monoclinic Ga2O3, vacancy–Mg complex (Vac(Ga)–Mg(Ga)), 4-fold O-coordinated Ga site (mean distance 1.84 Å) and 6-fold O-coordinated Ga site (mean distance 2.00 Å), total magnetic moment 2 μB for q = -2 and 1 μB for q = -3, metastable configuration for q = -3 by DFT-r2SCAN (remark: the pair isn't bound at some charges; its two charges lie on unlike sites; such barriers missed their lab check, and real ones can be far lower) -> classical activation energy for electron capture at charge -2, from the CC diagram 0.03 eV, Marcus barrier for electron capture in charge state -2 0.02 eV
bixbyite In2O3, interstitial N (N(i)), N↑ − N↓ equivalent to 2 μB at q = +1 and 1 μB at q = 0 by DFT-r2SCAN (remark: the host also self-traps holes; such barriers missed their lab check, and real ones can be far lower) -> classical activation energy for hole capture at charge 0, from the CC diagram 0.12 eV
HfZrO4 (space group Pc), Sc on Hf's site next to a vacancy of O, on the O site with 2 Hf + 2 Zr neighbours at a mean 2.19 Å, net spin 1 μB at charge 0 and 0 μB at charge -1, in a metastable form at charge 0 by HISS (remark: such barriers missed their lab check, and real ones can be far lower) -> classical activation energy for electron capture at charge 0, from the CC diagram 0.17 eV, Marcus barrier for electron capture in charge state 0 0.14 eV
diamond cubic Si (space group Fd-3m), interstitial N next to interstitial O, net spin 1 μB at charge 0 and 0 μB at charge -1 by DFT-HSE06 (remark: one charge is never the lowest (negative U); such barriers missed their lab check, and real ones can be far lower) -> classical activation energy for electron capture at charge 0, from the CC diagram 0.01 eV, Marcus barrier for electron capture in charge state 0 0.01 eV, hole capture barrier from Marcus theory (initial charge state -1) 0.78 eV
monoclinic HfO2 (space group P2_1/c, monoclinic), Zr–La complex (Zr(Hf)–La(Hf)), N↑ − N↓ equivalent to 2 μB at q = +1 and 1 μB at q = 0 by DD-r2SCAN (remark: the host also self-traps holes; from an extrapolated curve; such barriers missed their lab check, and real ones can be far lower) -> classical activation energy for hole capture at charge 0, from the CC diagram 0.03 eV, hole capture barrier from Marcus theory (initial charge state 0) 0.06 eV
monoclinic ZrO2 (space group P2_1/c, monoclinic), interstitial C (C(i)), N↑ − N↓ equivalent to 1 μB at q = +1 and 0 μB at q = 0 by DD-r2SCAN (remark: one charge is never the lowest (negative U); such barriers missed their lab check, and real ones can be far lower) -> classical activation energy for electron capture at charge +1, from the CC diagram 0.06 eV, Marcus barrier for electron capture in charge state +1 0.05 eV
cubic diamond (C), substitutional Y (Y(C)), N↑ − N↓ equivalent to 1 μB at q = +2 and 0 μB at q = +1 by DD-r2SCAN (remark: may be a broken-symmetry spin state; the spin is unsure; the carrier changes its orbital on the way; from an extrapolated curve; such barriers missed their lab check, and real ones can be far lower) -> classical activation energy for hole capture at charge +1, from the CC diagram 0.00 eV
wurtzite GaN (space group P6_3mc, hexagonal), interstitial Ta (Ta(i)), net magnetization 1 μB (q = +4), 0 μB (q = +3), metastable geometry for q = +3 by HISS (remark: the same atoms are lower as another defect; an unsure charge correction; such barriers missed their lab check, and real ones can be far lower) -> classical activation energy for electron capture at charge +4, from the CC diagram 1.41 eV, Marcus barrier for electron capture in charge state +4 0.14 eV, classical activation energy for hole capture at charge +3, from the CC diagram 0.00 eV, hole capture barrier from Marcus theory (initial charge state +3) 0.03 eV
α-quartz SiO2 (space group P3221), P on Si's site next to interstitial O, net spin 1 μB at charge 0 and 0 μB at charge -1, in a metastable form at charge -1 by DFT-r2SCAN (remark: such barriers missed their lab check, and real ones can be far lower) -> classical activation energy for electron capture at charge 0, from the CC diagram 0.70 eV, Marcus barrier for electron capture in charge state 0 0.72 eV, hole capture barrier from Marcus theory (initial charge state -1) 0.32 eV
theta-Al2O3 (space group C2/m), vacancy of O, on the O site with 3 Al neighbours at a mean 1.79 Å, net spin 1 μB at charge +1 and 0 μB at charge 0, in a metastable form at charge +1 by DFT-r2SCAN (remark: one charge is never the lowest (negative U); such barriers missed their lab check, and real ones can be far lower) -> classical activation energy for electron capture at charge +1, from the CC diagram 0.76 eV, Marcus barrier for electron capture in charge state +1 0.76 eV, hole capture barrier from Marcus theory (initial charge state 0) 0.03 eV
InGaZnO4 (space group P2/m), Li on Zn's site next to interstitial F, with its cations ordered, net spin 1 μB at charge -1 and 0 μB at charge -2 by DD-r2SCAN (remark: the pair isn't bound at some charges; such barriers missed their lab check, and real ones can be far lower) -> classical activation energy for electron capture at charge -1, from the CC diagram 0.02 eV, Marcus barrier for electron capture in charge state -1 0.05 eV, hole capture barrier from Marcus theory (initial charge state -2) 0.09 eV
wurtzite ZnO (space group P6_3mc, hexagonal), Ir incorporated on the Zn sublattice (Ir(Zn)), N↑ − N↓ equivalent to 0 μB at q = +3 and 1 μB at q = +2 by HISS (remark: the carrier changes its orbital on the way; from an extrapolated curve; such barriers missed their lab check, and real ones can be far lower) -> classical activation energy for electron capture at charge +3, from the CC diagram 0.22 eV
rutile SnO2 (space group P42/mnm), Cu on Sn's site, net spin 4 μB at charge +1 and 3 μB at charge 0, in a metastable form at charge 0 by DFT-HSE06 (remark: the spin is unsure; from an extrapolated curve; such barriers missed their lab check, and real ones can be far lower) -> classical activation energy for electron capture at charge +1, from the CC diagram 0.51 eV, Marcus barrier for electron capture in charge state +1 0.51 eV, hole capture barrier from Marcus theory (initial charge state 0) 0.09 eV
wurtzite AlN (space group P6_3mc, hexagonal), Li incorporated on the Al sublattice (Li(Al)), net magnetization 3 μB (q = +1), 2 μB (q = 0), metastable geometry for q = 0 by DFT-r2SCAN (remark: the spin is unsure; the carrier changes its orbital on the way; such barriers missed their lab check, and real ones can be far lower) -> classical activation energy for hole capture at charge 0, from the CC diagram 0.09 eV
4H-SiC (space group P63mc), Mg on Si's site next to a vacancy of Si, on the quasi-cubic site of Si and the quasi-cubic site of Si, net spin 1 μB at charge +1 and 0 μB at charge 0 by DFT-r2SCAN (remark: the spin is unsure; may be a broken-symmetry spin state; the same atoms are lower as another defect; such barriers missed their lab check, and real ones can be far lower) -> classical activation energy for hole capture at charge 0, from the CC diagram 0.03 eV, hole capture barrier from Marcus theory (initial charge state 0) 0.03 eV
hexagonal La2O3 (space group P-3m1), Fe on La's site, net spin 6 μB at charge +3 and 7 μB at charge +2, in a metastable form at charge +3 by HISS (remark: the same atoms are lower as another defect; may be a broken-symmetry spin state; the host also self-traps holes; such barriers missed their lab check, and real ones can be far lower) -> classical activation energy for hole capture at charge +2, from the CC diagram 0.00 eV, hole capture barrier from Marcus theory (initial charge state +2) 0.01 eV
rutile TiO2, Ni incorporated on the Ti sublattice (Ni(Ti)), N↑ − N↓ equivalent to 1 μB at q = +1 and 0 μB at q = 0 by HISS (remark: one charge is never the lowest (negative U); the spin is unsure; the same atoms are lower as another defect; a lower electronic state was found; depends on the cell's size; such barriers missed their lab check, and real ones can be far lower) -> classical activation energy for electron capture at charge +1, from the CC diagram 1.66 eV